First-principles data

compound, symmetry, case, theory, remark, result, experiment
YNi2Si2, I4/mmm, "In substituting for Si, 1 in 10", DFT-PBEsol, -, a 3.988 Å; lattice constant c 9.456 Å; mean dopant–neighbour distance over the 5 closest atoms 2.536 Å; change in average atomic volume 3.337 %, -
CdPbTe2, R-3m, -, SevenNet-0 (machine-learned potential), -, volume 31.9 Å^3/atom, -
Pt4GeSi3, P21/m, "Ag substituting for Pt (next to 2 Ge, 4 Pt and 4 Si), 6.25% Ag", DFT-r2SCAN, -, a 8.277 Å; cell parameter along the b axis 3.634 Å; lattice constant c 8.292 Å; mean dopant–neighbour distance over the 10 closest atoms 2.746 Å; change in average atomic volume 0.749 %, -
InN, F-43m, -, DFT-PBE, -, K0 121 GPa, "InN (wurtzite, P63mc): bulk modulus 139 GPa (from measured elastic constants)"
SrS, -, "film with its surfaces parallel to the (001) planes, approximately 12 Å thick", PBE0@PBE, -, electron affinity 1.32 eV, -
beta-Si3N4(0001), P6_3/m, 5.9 Å slab, HSE06@PBE, -, electron affinity 3.28 eV, Si3N4 (amorphous): electron affinity 2.1 eV
Al2YLaO6, R32, "substitutional lutetium impurity at the yttrium site, substituted fraction x = 1/4", PET-OMat-S (machine-learned potential), -, energy of substitution 0.14 eV, -
stishovite (SiO2), -, "substitutional antimony impurity at the silicon site, substituted fraction x = 1/8", PET-OMat-S (machine-learned potential), -, energy of substitution 7.20 eV, -
Ta2PdTeS2Se3, -, isolated sheet, DFT-PBE, -, E_f -0.68 eV per atom, -
Ga2AlAs3, P3m1, "neutral Al-on-Ga antisite (site 2 of 4), 36-atom cell", DFT-PBE, -, average displacement of first-nearest-neighbor atoms away from the defect site -0.012 Å; maximum host-atom displacement 0.015 Å, -
Cu2Au3Pd2Si3, P2/m, -, DFT-PBEsol, -, a 5.822 Å; cell parameter along the b axis 2.840 Å; lattice constant c 9.465 Å; theoretical density 11.12 g/cc; average nearest-neighbor distance 2.455 Å; β (conventional cell) 104.5 deg, -
In2SeS, R3m, "neutral S vacancy, 28-atom cell, from the pure elements", optB88-vdW, doubtful: it includes the strain energy of another functional's geometry, formation enthalpy 2.50 eV, -
PdPtSe4(0 1 0), P2_1/c, 8.9 Å slab, DFT-PBE, -, theoretical Eg (direct) 0.446 eV, -
layered TiLiO2(11-20), -, 4.3 Å slab, DFT-PBEsol, -, average nearest-neighbor distance 1.924 Å; vertical distance between the film's topmost and bottommost nuclei 2.853 Å; separation of the closest pair of atoms 1.898 Å, -
VNbTaN3, P3m1, "neutral vacancy on the vanadium sublattice, 24-atom supercell", DFT-PBEsol, -, average DOS within approximately ±0.4 eV of the Fermi level 0.364 states/eV per atom; spin polarization P close to the Fermi level 18.48 %; total spin moment per cell 1.292 Bohr magnetons; highest spin moment of any atom 0.392 Bohr magnetons, -
KCsSiF6, F-43m, -, DFT-PBEsol, -, volume 17.4 Å^3/atom, -